First-principles data

amorphous InGaZnO4 with a low mass density of 5.53 g cm⁻³, Ga atom (bonded to 4 O; 3.19 Å from the defect) at an O vacancy holding one H (charge -1; as H on metal; the missing O was bonded to 2 In and 1 Ga; nearest metals In at 1.4 Å, In at 2.1 Å, Ga at 2.7 Å, Ga at 3.2 Å and Zn at 3.2 Å); DFT-r2SCAN (remark: not checked against measurements; a learned potential made the glass; it may ionize in a larger cell; metals trap two of the electrons, and in HSE06 such forms are almost never as stable as charge +1; without the cell's charged background, about 0.2 eV higher per unit of positive charge; with the core hole its sign may differ); initial-state contribution to the Ga 1s binding energy shift from the average over Ga atoms in the defect-free film: -0.20 eV; initial-state Ga 1s core-level shift (CLS) from the same atom's binding energy in the pristine structure: -0.15 eV